Calculated properties

The (100) surface of VNbO4 in P-421m (4.7 Å film) was studied in DFT-LDA, where its work function Φ equals 5.24 eV.